* AgZnPS4 [Pna2_1, no. 33]: at 0 K, r²SCAN largest clamped electro-optic coefficient 3.25 pm/V, max. n³r^S/ε (ε parallel to the field) 5.32 pm/V, maximum clamped electro-optic figure of merit n³r 46.4 pm/V
* Fe6Ga [R-3m, no. 166]: r²SCAN, quasi-harmonic to first order r²SCAN orientation-averaged coefficient of linear thermal expansion at 300 K 12.3 ppm/K, mean α_L (r²SCAN, 300–1000 K) 13.3 ppm/K, average Grüneisen parameter at 300 K (r2SCAN) 1.88, constant-volume thermal pressure coefficient at 300 K from the r2SCAN functional 6.00 MPa/K